Computed values

The reaction Sc* + F* + Ga(NMe2)3(g) → Sc(NMe2)* + GaF(NMe2)2(g) at a top Sc atom (originally bonded to 5 F) on ScF3(100) slab at its fivefold-coordinated site (1.62 nm² cell) was studied in RPBE//r2SCAN+rVV10 (remark: not checked against measurements; a state may be metastable), where its energy change on ligand uptake equals 0.83 eV.

Within rev-vdW-DF2, CH3OH adsorbed on Mo(110) is found to have a zero-point energy change on adsorption (ΔZPE) of 0.04 eV, an adsorbate net charge from Bader charge analysis of -0.03 e, a work function change upon adsorption at one adsorbate per 1.12 nm² of -0.70 eV and a highest-frequency harmonic mode of the adsorbate of 3502 1/cm.

Within rev-vdW-DF2, the reaction cyclo[C(CHCH)CHCHCHCHCH]* → cyclo[C(CHC)CHCHCHCHCH]* + H* on Ru(10-15) (remark: not checked against measurements) is found to have a reaction energy at infinite separation of the adsorbed species of -0.49 eV.

The ledge along [001] on the (110)-oriented surface of NiAl (nickel monoaluminide) [Pm-3m, #221] (unreconstructed, one layer high, from the vicinal (430) surface with terraces 14.2 Å wide, second lowest-energy edge termination in PBEsol at midway chemical potentials, whose least coordinated atom is Ni with 8 neighbours, with 0.5 fewer Al atoms per period than the crystal and its terraces would have, mean over the Al atoms with 10 neighbours within 2.98 Å) was studied in DFT-PBEsol, where its outward displacement from the bulk position normal to the vicinal surface equals 0.07 Å and its average change from bulk in the lengths of bonds to neighboring atoms equals 0.8 %.

monoclinic ZrO2, space group P21/c, with Ti substituted on 6.25% of the cation sublattice (clamped to the polar phase's (111) plane at +2% biaxial strain, in its own lowest orientation, one quasi-random Zr30Ti2O64 cell) was studied in r2SCAN+rVV10, where its V/N_cation equals 33.62 Å³ and its average biaxial film stress σf (compressive negative) equals -1.7 GPa.

wz-AlN with a cation-site Y concentration of 33.3% ((0001) film at +3% biaxial strain, one quasi-random Al32Y16N48 cell, single domain) was studied in DFT (LDA) (remark: not checked against measurements), where its piezoelectric coefficient e33 equals 2.79 C/m2, its piezoelectric coefficient e31 equals -0.68 C/m2, its piezoelectric coefficient e15 equals -0.23 C/m2 and its effective piezoelectric stress coefficient e31,f of a clamped film equals -2.41 C/m2.

Within RPBE ΔSCF on r2SCAN+rVV10 geometries, an O atom (bonded to H and C, and to Ti of the surface; donating an H bond to N) of intact adsorbed iPrOH on bare (100) face of TiN (coverage 0.86 per nm²) (remark: its lab check passed, but had no case like this; the hole is probably overscreened in this small cell) is found to have an O 1s core-level binding energy relative to EF (calibrated against one experimental peak) of 534.09 eV.

Within LAK with a full core hole on r2SCAN geometries, an O atom (of a hydroxyl; neighbours Zn at 2.05 Å (which has 4 O), In at 2.16 Å (6 O), In at 2.16 Å (6 O); H at 1.015 Å; 1.01 Å from the defect) at interstitial H (charge +1; as a hydroxyl; nearest metals Zn at 2.2 Å, Zn at 2.3 Å, In at 2.7 Å, In at 2.7 Å and In at 2.8 Å) in amorphous In-Ga-Zn oxide (In:Ga:Zn = 4:1:1) (remark: such values missed their lab check; a learned potential made the glass; includes a lasting rearrangement of the glass) is found to have an O K-edge XAS onset shift vs. the same atom in the defect-free structure of 1.60 eV and an O K-edge XANES centroid shift (same atom, with defect minus without) of 1.25 eV.

interstitially incorporated Mg in amorphous Si2N2O (charge 0, mean over cells' lowest sites) was studied in DFT (r2SCAN) (remark: this method missed its lab check; a learned potential made the glass; the guest binds to a flaw of the glass in some cells), where its dNN of Mg equals 1.90 Å.

Within PBE0-D3(BJ)/SMD//B3LYP-D4 with no outer waters, the binding of the C2H2N3⁻ anion to [Cu(H2O)6]²⁺ yielding [Cu(C2H2N3)(H2O)5]⁺ + H2O in water (ligand, in any protonation state: 1,2,4-triazole) (remark: the same calculation in ωB97M-V/SMD missed its lab check; the method's mean absolute error on like measurements is 8.8 log units) is found to have a decadic logarithm of the complexation constant at 25 °C of 14.1.

Within hybrid DFT (HSE06), an aluminum-for-hafnium substitution (Al_Hf) in ordered Hf0.5Zr0.5O2 [Pc, #7] (polar orthorhombic phase, Hf and Zr in alternate (001) planes, charge 0, spin 1/2, about C1 symmetry, nucleus: Hf with 7 O at 2.01 to 2.44 Å, 2.44 Å from the atom with the most spin) (remark: a lower, rearranged state exists; the isotropic part lacks core polarization) is found to have a ¹⁷⁷Hf isotropic hyperfine parameter a_iso of -10.2 MHz and an axial part (A∥ − A_iso)/2 of the ¹⁷⁷Hf hyperfine tensor of -0.29 MHz.

Within r2SCAN+rVV10//rev-vdW-DF2, the surface reaction CHCHO_ads → C2H2_ads + O_ads on single-crystal Ir(211) (remark: the same calculation in rev-vdW-DF2 missed its lab check) is found to have an energy barrier for the surface reaction from the adsorbed initial state of 0.89 eV.

Within DFT (r2SCAN), Ga/Nb co-doped orthorhombic Pbcn Hf0.5Zr0.5O2 with 12.5% Ga and 12.5% Nb on the cation sites (stress-free, one quasi-random Hf12Zr12Ga4Nb4O64 cell) (remark: not checked against measurements) is found to have a smallest pseudocubic lattice constant of 4.885 Å, a length of the middle pseudocubic axis of 5.153 Å and a pseudocubic long-axis length of 5.691 Å.

a free pair of neutral scandium and platinum atoms (lowest electronic state found, spin-unrestricted) was studied in scalar-relativistic Hartree-Fock (remark: unlike r2SCAN's), where its twice the total spin projection (2S_z) at 0.45 Å equals 3.

the surface reaction CH3CCH_ads → CH2CCH_ads + H_ads on single-crystal Cu(111) was studied in rev-vdW-DF2 (remark: this method missed its lab check), where its energy barrier for the surface reaction from the adsorbed initial state equals 1.39 eV and its TS energy vs. gas-phase reactant equals 0.03 eV.

Within hybrid DFT (HSE06), an oxygen vacancy (V_O) in the vicinity of the β-Ga2O3(-201)/amorphous Al2O3 interface (2.6 Å into the amorphous Al2O3 from interface 2, at a site bonded to 3 Al, Fermi level at the VBM of β-Ga2O3, against O2 molecules) (remark: one site in one model; not checked against measurements) is found to have a defect formation energy in charge state +1 of 2.94 eV and a defect formation energy in charge state 0 of 6.38 eV.

Interstitial Sn in HfO2 [Pca21] (in the lowest form on its migration path) was studied in DFT (r2SCAN) (remark: a rival form or path lies close; not checked against measurements), where its P_min (q = 0), lowest principal value of the elastic dipole tensor Pij (P > 0 for expansion) equals 36.9 eV, its intermediate principal elastic dipole component, charge 0 (sign convention: positive = expansive) equals 39.8 eV and its elastic dipole tensor, max. principal value (q = 0, > 0 for expansion) equals 44.1 eV.

A C atom (in C8H8O2Ru; bonded to H, 2 C and Ru; C-C 1.43 to 1.52 Å, C-Ru 2.25 Å; one of 2 alike) of the adsorbed product of the step Ru(chd)(CO)3 → Ru(chd)(CO)2* + CO (chd = 1,3-cyclohexadiene) on hydroxylated α-Al2O3(0001), with 15.3 bridging OH per nm² (coverage 0.73 per nm²) was studied in PBEsol ΔSCF on r2SCAN+rVV10 geometries (remark: its lab check passed, but had no case like this; the product may have lower forms), where its carbon 1s ionisation energy referred to the adsorbate-free surface's vacuum level after calibration against a single measured line equals 288.67 eV.

Within rev-vdW-DF2, the reaction Ni(CH2CHCH2)2(g) + Si2H6(g) → NiSi2(s) + CH3CHCH2(g) + CH2CCH2(g) + 3 H2(g) (remark: this method missed its lab check, putting depositions too far uphill) is found to have a ΔE_rxn (electronic) of -1.32 eV, a Gibbs free energy of reaction at 200 °C and 1 bar partial pressure of each gas of -3.23 eV, a Gibbs free energy of reaction at 300 °C and 1 bar partial pressure of each gas of -3.59 eV and a Gibbs free energy of reaction at 400 °C and 1 bar partial pressure of each gas of -3.95 eV.

the ligand-exchange pathway from BCl3 + Zn(C2H5)2 to BCl2CH2CH3 + Zn(C2H5)Cl in the gas phase was studied in transition-state theory with Eckart tunneling on ωB97M-V//ωB97X-D3(BJ) (remark: not checked against measurements), where its log10(k∞/cm³ molecule⁻¹ s⁻¹) at 100 °C equals -17.4, its log10(k∞/cm³ molecule⁻¹ s⁻¹) at 200 °C equals -16.9, its log10(k∞/cm³ molecule⁻¹ s⁻¹) at 300 °C equals -16.5 and its log10(k∞/cm³ molecule⁻¹ s⁻¹) at 400 °C equals -16.2.

HfO2 in the tetragonal P42/nmc structure with Ca replacing 3.12% of the cations, charge-balanced by vacancies on 1.56% of the O sites (clamped to the polar phase's (001) plane at -2% biaxial strain, in its own lowest orientation, one quasi-random Hf31CaO63 cell) was studied in HSE06 on r2SCAN+rVV10 geometries (remark: not checked against measurements), where its highest occupied energy level vs. that of the ferroelectric Pca2_1 film, aligned on the anions equals 0.02 eV and its CBM relative to the polar Pca21 film's CBM, anion-aligned equals 0.58 eV.

the aqueous cleavage of the Si-N bond of Si(NH2)2F-NHSiH3 (a cluster model of silicon nitride) by H2PO4⁻ (3 further explicit waters, etchant at 1 mol/L, associative path) was studied in r2SCAN-D4/SMD//B3LYP-D4 (remark: this method missed its lab check; a structure keeps a stray imaginary mode), where its Gibbs energy ΔG of the post-reactive complex relative to the reactants at infinite separation (25 °C) equals -56.9 kJ/mol.

Within ωB97M-V//ωB97X-D3(BJ), gaseous InMe2(hfac) (name: (hexafluoroacetylacetonato)dimethylindium) is found to have a contribution of carbon 2p atomic orbitals to the molecular orbital that loses an electron on vertical ionization of 59 %, a contribution of oxygen 2p atomic orbitals to the molecular orbital that loses an electron on vertical ionization of 35 % and an RMS radius of the vertically ionized orbital of 2.2 Å.

Within LAK + Boltzmann transport, Al-terminated θ-CuAl2(110) with one adsorbed O atom per cell (cut with its top layer 1.35 Å above the next (Al) layer, termination variant 1, 163 Å² surface cell) (remark: the same calculation in r2SCAN missed its lab check on pure metals) is found to have a surface diffuseness 1 − p (0 = fully specular) of 0.559, a resistivity increase due to surface scattering times film thickness, per surface, for thick films, averaged over the direction of current flow of 7.51 μΩ cm nm, a (ρ_film − ρ0)·t/2 for a thick film with two identical surfaces, j ∥ [001] of 5.97 μΩ cm nm, a (ρ_film − ρ0)·t/2 for a thick film with two identical surfaces, j ∥ [1-10] of 9.05 μΩ cm nm, a cross section for diffuse scattering per defect of 27.3 Å² and an excess ρ·t over the clean surface for a normalized defect density of 1 nm⁻² of 3.67 μΩ cm nm.